First-principles data

Crystal & Space group & Case & Functional & Mean electron effective mass [m_e] \\
\hline
TaY2AsO8 & No. 8 & -2% isotropic strain within the (100) plane & DFT (PBE) & 1.64 \\
strontium hafnium lead oxide (Sr2HfPbO6) & No. 38 & - & DFT (PBEsol) & 0.26 \\